Crystal  Symmetry  System  Method  Theoretical electronic band gap [eV]  observed
ScGeTe3  P21/m, monoclinic  -  r2SCAN+D4  0.0  -
Cu4Ti11S24  P-1  no spin  HSE  0.7  -
RbB2PO6  I-42d  -  HSE  8.0  -
MgCdZn2Te4  I-42m  -  DD-r2SCANH with spin-orbit coupling  2.3  -
As2SeS2  P21, monoclinic  -  HSE  2.3  As2SeS2 (amorphous): optical gap 1.79 eV (298 K, photon energy where absorption coefficient is about 8 cm-1, optical transmission)
beryllium oxide  Pnma, orthorhombic  -  HSE  9.1  BeO (P63mc): band gap 10.6 eV
rhombohedral aluminum fluoride  -  -  r²SCAN  9.1  band gap 11.0 eV (approximate value)
copper antimony disulfide  C2/c, monoclinic  -  DD-RSH-CAM with spin-orbit coupling  1.9  CuSbS2 (Pnma): band gap 1.5 eV (approximate)
Ga2O3  Ia-3  -  HSEsol  4.5  Ga2O3 (β, monoclinic): band gap 4.8 eV (approximate)
Hf4Rb4Ge3O16  Pba2, orthorhombic  -  r2SCANh  4.9  -
BaBe8As2P4  Immm  -  r2SCAN+rVV10  0.1  -
In5Ga2N7  P31  -  r²SCAN  0.3  -